Computed values

We ran PBE on a (100)-oriented surface of rammelsbergite (nickel diarsenide) (Pnnm, orthorhombic) (9.3 Å thick film) and found that its work function is 4.53 eV. We ran LDA on BiCu4Sb3S8 (Pm, monoclinic) (remark: doubtful: it includes the strain energy of another functional's geometry) and found that its energy of mixing from CuBiS2 and CuSbS2 in the Pnma structure is 0.964 meV/atom. We ran PBE on a neutral vacant W site (site 1 of 2) in CrMoW2N4 (P3m1, trigonal) (32-atom cell, chemical potentials of the pure elements) (remark: doubtful) and found that its defect formation energy is 0.23 eV. When a neutral vacant Ge site in SnMg2GeO6 (R3, rhombohedral) (40-atom cell, chemical potentials of the pure elements) is calculated with r2SCAN (remark: doubtful: it includes the strain energy of another functional's geometry), the defect formation energy is 11.84 eV. When a neutral Mg-on-Zn antisite (site 4 of 4) in Zn4Mg3O7 (R3m, rhombohedral) (42-atom cell, chemical potentials of the pure elements) is calculated with vdW-DF-cx (remark: doubtful: it includes the strain energy of another functional's geometry), the defect formation energy is -2.34 eV. When CuCo2 (P-3m1, trigonal) is calculated with PBEsol (remark: without LO-TO splitting), the top optical phonon is 292 cm-1. We ran r2SCAN on a Hf dopant on a Nb site in CrW2NbP2 (P4mm, tetragonal) (on 1 of 4 sublattice sites) (remark: doubtful: it includes the strain energy of another functional's geometry) and found that its substitution energy is -0.04 eV. We ran PBE+D3(BJ) on neutral interstitial Li in Si3GeO8 (C2, monoclinic) (24-atom cell, chemical potentials of the pure elements) and found that its defect formation energy is -0.73 eV. We ran PET-OMat-S (machine-learned potential) on Bi7Pt4Sb (R3, rhombohedral) and found that its bulk modulus is 74 GPa. We ran LDA on a (001)-oriented surface of B20 nickel monosilicide (P213, cubic) (11.2 Å thick film) and found that its density of states within about 0.2 eV of the Fermi level is 0.350 states/eV per atom. We ran MACE-MPA-0 (machine-learned potential) on a (100)-oriented surface of TiZrSr2O6 (I4/m, tetragonal) (5.6 Å thick film) and found that its surface energy is 0.76 J/m2. We ran PET-OMat-S (machine-learned potential) on an In dopant on a Sn site in SnCu2Ag (P-6m2, hexagonal) (on 1 of 8 sublattice sites) and found that its substitution energy is 0.09 eV. When TiCs2Cl3Br3 (R3m, rhombohedral) is calculated with r²SCAN+rVV10, the energy of formation is -2.10 eV/atom. When NbTaP2 (Pc, monoclinic) is calculated with PET-OMat-S (machine-learned potential), the volume is 16.0 Å³/atom. When AlSc2B5N8 (Cm, monoclinic) is calculated with r2SCAN, the mean electron mass is 0.94 m_e. We ran vdW-DF-C09 on a (010)-oriented surface of Ge2SiN4 (P21/m, monoclinic) (6.0 Å thick film) and found that its ionization energy is 6.13 eV. We ran r2SCAN on KAg2AsO4 (I-42m) and found that its energy of formation is -1.15 eV/atom. We ran HSE06@PBE on the (0001) surface of Si3As3N (P63/m) (9.6 Å film) and found that its calculated band gap is 1.69 eV. When MnGeCl6 (R3, rhombohedral) is calculated with PBEsol, the net moment is 0.62 μB/atom. When CrSeTe (P3m1) is calculated with rev-vdW-DF2, the density of states within about 0.2 eV of the Fermi level is 0.526 states/eV per atom, the mean Fermi velocity is 4.307 10⁵ m/s, the spin polarisation near the Fermi level is 55.62 % and the largest spin moment on one atom is 2.581 μB. When GaIn3N2As2 (Pm, monoclinic) is calculated with PBE, the density of states within about 0.4 eV of the Fermi level is 0.125 states/eV per atom. We ran PBEsol on a (11-20)-oriented surface of AlGaO3 (R-3, rhombohedral) (7.3 Å thick film) and found that its surface energy is 1.78 J/m2. We ran PBE+D3(BJ) on MoSeTe (Pnma, orthorhombic) and found that its lattice constant a is 6.033 Å, its lattice constant b is 3.356 Å, its lattice constant c is 12.95 Å, its density is 7.663 g/cm³, its mean distance to the nearest neighbour is 2.623 Å and its mean spacing of the layers is 6.475 Å. When a (11-20)-oriented surface of In3AgNi (P3m1, trigonal) (4.6 Å thick film) is calculated with PBE, the work function is 4.12 eV. We ran PBE on AgAsO2 (C2, monoclinic) and found that its calculated band gap is 2.32 eV. When a neutral vacant Si site (next to 4 Ge) in Si2CGe (P3m1, trigonal) (32-atom cell, chemical potentials of the pure elements) is calculated with PET-OMAD-S (machine-learned potential), the defect formation energy is -1.42 eV. We ran PBE on the (110) surface of Fe2CoPd (P4/mmm) (5.8 Å film) and found that its work function is 4.69 eV. We ran PET-OMat-S+D3(BJ) (machine-learned potential) on a vanadium dopant on a Sn site in SnHfS4 (P-3m1, trigonal) (on 1 of 4 sublattice sites) and found that its substitution energy is -0.48 eV. When IrCaS3 (Cmcm, orthorhombic) is calculated with PBE, the density is 5.782 g/cm³, the mean distance to the nearest neighbour is 2.486 Å, the lattice constant a is 3.692 Å, the lattice constant b is 11.60 Å, the lattice constant c is 8.812 Å and the mean distance from S to its 2 nearest neighbours is 2.394 Å. When a freestanding sheet of MoTaSe4 (Cm, monoclinic) (2 ML) is calculated with LDA (VWN), the density of states within about 0.2 eV of the Fermi level is 0.601 states/eV per atom. We ran PBEsol on a (11-20)-oriented surface of Cu2AgCo (P-6m2, hexagonal) (6.5 Å thick film) and found that its surface energy is 1.54 J/m2. When LaMnSi (P4/nmm) is calculated with revPBE (remark: doubtful: it includes the strain energy of another functional's geometry), the energy of formation is -0.49 eV/atom.